Computed values

When NbC on InAs(001) is calculated with r²SCAN with HSE06 band edges (remark: this method failed a lab check: a barrier's change between two contacts on one III–V crystal; this method failed a lab check: a barrier's change between two nitrides or other such compounds on Si or Ge), the electron Schottky barrier is -0.356 eV and the hole Schottky barrier is 0.605 eV.

When the TiSe2/1L-PtTe2 junction is calculated with r²SCAN+rVV10 with HSE06 band edges (remark: this method failed a lab check: a barrier's change between two contacts, against spectra), the electron Schottky barrier is 0.977 eV and the hole Schottky barrier is -0.326 eV.

When P4/mmm TiAlN2(001) [rock salt (100)] on Fm-3m MgO(100) is calculated with r²SCAN+rVV10 with HSE06 band edges (remark: this method failed a lab check: a barrier's change between two metals on one substrate), the electron Schottky barrier is 0.589 eV and the hole Schottky barrier is 6.10 eV.

When P63/mmc Ru(0001) on R-3c Al2O3(0001), fit 3 is calculated with r²SCAN+rVV10 with HSE06 band edges (remark: this method failed a lab check: a barrier's change between two metals on one substrate), the electron Schottky barrier is 5.31 eV and the hole Schottky barrier is 2.88 eV.

When a film of hexagonal NbN(10-10) on Li2S(111) is calculated with r²SCAN+rVV10 with HSE06 band edges (remark: this method failed a lab check: a barrier's change between two metals on one substrate), the electron Schottky barrier is 3.84 eV and the hole Schottky barrier is 0.486 eV.

When the Zr/ZnTe(001) metal-semiconductor junction is calculated with r²SCAN with HSE06 band edges (remark: this method failed a lab check: a barrier's change between two contacts on one III–V crystal; this method failed a lab check: a barrier's change between two nitrides or other such compounds on Si or Ge), the electron Schottky barrier is 1.07 eV and the hole Schottky barrier is 0.886 eV.

We ran r²SCAN with HSE06 band edges on the Na/Ge(001) metal-semiconductor junction and found that its electron Schottky barrier is 0.477 eV and its hole Schottky barrier is 0.175 eV.

We ran r²SCAN+rVV10 with HSE06 band edges on the TaSe2/1L-GaTe junction (remark: this method failed a lab check: a barrier's change between two contacts, against spectra) and found that its electron Schottky barrier is 1.66 eV and its hole Schottky barrier is 0.459 eV.

When the Tl(0001)/1L-MoSe2 junction is calculated with r²SCAN+rVV10 with HSE06 band edges (remark: this method failed a lab check: a barrier's change between two contacts, against spectra), the electron Schottky barrier is 0.335 eV and the hole Schottky barrier is 1.47 eV.

When a film of α-W(110) on Gd2Sn2O7(110) is calculated with r²SCAN+rVV10 with HSE06 band edges (remark: this method failed a lab check: a barrier's change between two metals on one substrate; 4f levels left out), the electron Schottky barrier is 0.674 eV and the hole Schottky barrier is 3.88 eV.

When a film of Rh(110) on MgO(100), lattice match 2 is calculated with r²SCAN+rVV10 with HSE06 band edges (remark: this method failed a lab check: a barrier's change between two metals on one substrate), the electron Schottky barrier is 3.43 eV and the hole Schottky barrier is 3.27 eV.

When TiAl(101) on HfO2(101) (tetragonal zirconia structure) is calculated with r²SCAN+rVV10 with HSE06 band edges, the electron Schottky barrier is 1.83 eV.

We ran r²SCAN+rVV10 with HSE06 band edges on a film of Ga(100) on InAs(111)A, lattice match 2 (remark: this method failed a lab check: a barrier's change between two metals on one substrate) and found that its electron Schottky barrier is -0.143 eV and its hole Schottky barrier is 0.434 eV.

We ran r²SCAN+rVV10 with HSE06 band edges on a film of ZrTe(10-10) on NaBr(100) (remark: this method failed a lab check: a barrier's change between two metals on one substrate) and found that its electron Schottky barrier is 2.97 eV and its hole Schottky barrier is 2.37 eV.

When a film of YNi2(111) on hexagonal BN(0001) is calculated with r²SCAN+rVV10 with HSE06 band edges (remark: this method failed a lab check: a barrier's change between two metals on one substrate), the electron Schottky barrier is 1.56 eV and the hole Schottky barrier is 3.96 eV.

We ran r²SCAN+rVV10 with HSE06 band edges on V(110)/Ta2O5(110) (B-type pentoxide structure) and found that its electron Schottky barrier is 0.709 eV.